Simulation summary

According to DFT-r2SCAN, an O atom (bonded to 1 In, 2 Ga and 1 Zn; to 1 In and 2 Ga without the defect; 3.38 Å from the defect) at an O vacancy holding two H (charge +2; as one H on metal and a hydroxyl; the missing O was bonded to 1 Ga and 2 Zn; nearest metals Ga at 2.1 Å, Zn at 2.2 Å, Zn at 2.5 Å, Zn at 3.3 Å and Ga at 3.9 Å) in reduced-density amorphous InGaZnO4 (ρ = 5.53 g cm⁻³) (remark: not checked against measurements; a learned potential made the glass; without the cell's charged background, about 0.2 eV higher per unit of positive charge; with the core hole its sign may differ) has an initial-state oxygen 1s core-electron binding energy minus its mean value in the film without defects of 0.84 eV and a defect-induced initial-state shift in the O 1s binding energy of the same atom of 0.72 eV.